reaction Ru(tmm)(CO)3(g) + 11/3 O3(g) → Ru(s) + 4 CO2(g) + 3 CO(g) + 3 H2O(g), tmm: trimethylenemethane; optB88-vdW//rev-vdW-DF2 (remark: this method missed its lab check, putting depositions too far uphill); ZPE-uncorrected reaction energy (electronic energies only) -25.79 eV; ΔG at 200 °C with each gas at 1 bar -29.37 eV; ΔG at 300 °C with each gas at 1 bar -30.12 eV; ΔG at 400 °C with each gas at 1 bar -30.86 eV
model SiOCH: methylated a-SiO2, 2.8 Si-CH3 nm⁻², 1.4 OH nm⁻², tricarbonyl(trimethylenemethane)ruthenium adsorbed on a full inhibitor layer of 1,3-dimethylimidazol-2-ylidene (bound by IMe + H* → C5H9N2*; 0.7 per nm²), 1.45 nm² cell; transition-state theory on ωB97M-V//r2SCAN+rVV10 (remark: not checked against measurements; one patch of a glass that a learned potential made; the slab may have a lower form; with estimated vibrations); log10[k_des,mol (s⁻¹)] at 150 °C 11.9; log10[k_des,mol (s⁻¹)] at 250 °C 13.0